First-principles data

formula  symmetry  case  functional  remark  total spin magnetic moment of the cell [μ_B]  largest local spin magnetic moment μ_spin [μ_B]
MgK2C2O6  R-3m  Ag atom occupying a Mg lattice site (AgMg), 1 in 4  r2SCAN  doubtful: the moment doesn't fit the electron count, so bands are partly filled on this k-mesh  0.778  0.360